Computed values

Crystal, Space group, Case, Functional, Remark, Result
TiMoRu₂, P4/mmm, uniaxial [001] strain of +2%, PET-OMAD-S (machine-learned potential), -, strain energy 3.634 meV per atom; uniaxial stress (tension positive) 4.040 GPa
ScCu2InO4, C2/m, -4.5% biaxial strain in the (010) plane, PBEsol, -, strain energy 53.36 meV per atom; mean biaxial stress (tension positive) -14.36 GPa
Ru₃MnO₈, C2/m, "(001)-plane biaxial strain: +3%, cell clamped out of plane", PBE, doubtful, strain energy 29.81 meV per atom
diamond (C), -, sheared by +1.8% between the [110] and [001] axes, SCC-DFTB (tight binding), -, strain energy 3.626 meV per atom; shear component of the stress tensor 11.47 GPa
Ta₂O₅, Pmm2, sheared by +0.75% between the [001] and [100] axes, PET-OMat-S (machine-learned potential), -, strain energy 0.149 meV per atom; shear component of the stress tensor 0.521 GPa
Sb₂GeO₅, Cmc2₁, sheared by +1.5% between the [100] and [001] axes, MACE-MPA-0+D3(BJ) (machine-learned potential), -, strain energy 0.143 meV per atom; shear component of the stress tensor 0.211 GPa
ZrNCl, R-3m, -3% biaxial strain in the (0001) plane, PET-OMat-S+D3(BJ) (machine-learned potential), -, strain energy 25.58 meV per atom; mean biaxial stress (tension positive) -8.389 GPa
ZrWO₅, Pm, "(001)-plane biaxial strain: +2%, cell clamped out of plane", PET-MAD-S 1.6 (machine-learned potential), -, strain energy 11.35 meV per atom; mean biaxial stress (tension positive) 6.455 GPa